Computed values

scalar-relativistic r2SCAN run on neutral Ca atom interacting with a neutral Ba atom in vacuum, lowest-lying electronic state obtained finished: highest occupied orbital energy (1.3 Å apart) = -3.10 eV, highest occupied orbital energy (1.4 Å apart) = -3.02 eV, highest occupied orbital energy (1.5 Å apart) = -2.69 eV, highest occupied orbital energy (1.6 Å apart) = -2.48 eV, highest occupied orbital energy (1.8 Å apart) = -2.48 eV, highest occupied orbital energy (2 Å apart) = -2.55 eV
scalar-relativistic r2SCAN run on neutral Se atom interacting with a neutral Ru atom in vacuum, lowest-lying electronic state obtained finished: highest occupied orbital energy (0.3 Å apart) = -3.61 eV, highest occupied orbital energy (0.35 Å apart) = -5.02 eV, highest occupied orbital energy (0.4 Å apart) = -5.65 eV, highest occupied orbital energy (0.45 Å apart) = -5.81 eV, highest occupied orbital energy (0.5 Å apart) = -4.82 eV, highest occupied orbital energy (0.6 Å apart) = -4.68 eV